Calculated properties

Al6Cu2AgNi (11-20) in P3m1, #156, 6.2 Å film
functional: PBEsol
work function: 4.61 eV

PtPd2F9 in P321, #150
functional: r2SCAN-L
remark: doubtful: it includes the strain energy of another functional's geometry
energy of mixing from PdF3 and PtF3 in the P321 structure: -17.59 meV/atom

InBiTe3 in P2_1/m, #11, ultrathin sheet, 1 layer
functional: rVV10
theoretical band gap: 0.41 eV

InPd7Ge2 (100) in I4/mmm, #139, 4.0 Å film
functional: PBEsol
work function: 4.78 eV

InAsO4 in I4_1/amd, #141
functional: PBEsol
remark: without LO-TO splitting
top optical phonon: 858 cm-1

Ga3As2Sb (10-10) in P31m, #157, 12.3 Å film
functional: HSE06
ionization energy: 5.16 eV

AgCuNaPS4 in I-4, #82
functional: HSE06
mean electron mass: 0.27 m_e

Ti3Zn2O8 in C2/m, #12, substitutional Cd impurity at the Zn site (Cd_Zn), 1 in 4
functional: evGW0@PBEsol
theoretical widest gap near the Fermi level: 4.920 eV
theoretical gap between filled and empty levels: 4.920 eV

ordered Sb2S1.5Te1.5 in P1, #1
functional: LDA
theoretical widest gap near the Fermi level: 0.756 eV
theoretical gap between filled and empty levels: 0.756 eV

Nb2S in P4/nmm, #129
functional: r2SCAN+D3(BJ)
volume: 16.9 Å³/atom

AlW6Ta in P4/mmm, #123, neutral Al vacancy defect (Vac_Al), 32-atom cell
functional: HSE06
density of states within about 0.4 eV of the Fermi level: 0.540 states/eV per atom

ordered CdS0.5Te0.5 in R3m, #160, neutral S vacancy defect (Vac_S) (site 3 of 4), 48-atom cell
functional: HSE06
theoretical widest gap near the Fermi level: 0.713 eV
theoretical gap between filled and empty levels: 0.713 eV

Sc2GaAlN4 in P2/m
functional: r2SCAN+rVV10
theoretical widest gap near the Fermi level: 1.503 eV
theoretical gap between filled and empty levels: 1.503 eV

Pt2Ta (010) in Immm, #71, 9.8 Å film
functional: r2SCAN
mean distance to the nearest neighbour: 2.738 Å
distance between the film's outermost nuclei: 7.848 Å
shortest distance between two atoms: 2.708 Å

Bi2AgPt in P-3m1, #164
functional: r2SCAN
density of states within about 0.4 eV of the Fermi level: 0.361 states/eV per atom

CuNiRhTa in I-4m2, #119
functional: SevenNet-l3i5 (machine-learned potential)
lowest optical phonon at the zone centre (negative if imaginary): 110.4 cm⁻¹